Calculated properties

compound & symmetry & theory & resistivity × MFP, worst axis [×10⁻¹⁶ Ω m²] \\
\hline
magnesium silver antimonide & Pnma, No. 62 & r²SCAN & 145 \\